formula & symmetry & functional & volume [Å³ per atom] \\
\hline
BaCa2As2 & Cmc21 & PBEsol & 30 \\